Computed values

[LDA] monoclinic Ag2NiO4Pd in P2/m (remark: doubtful: it includes the strain energy of another functional's geometry): energy of mixing from PdAgO2 and NiAgO2 in the P2/m structure = 28.36 meV/atom